Computed values

## In6Te3Se2S, sheet
DFT-r2SCAN results
remark: doubtful
electron affinity: 4.09 eV

## Al6C3SeS2 (space group P31m), (10-10) surface, 15.5 Å film
HSEsol results
electron affinity: 2.96 eV